{"formula": "Pt4Mo5 (110)", "sg": "I4/mmm, No. 139", "case": "5.9 Å thin film", "xc": "r²SCAN+SOC", "work function [eV]": 4.5}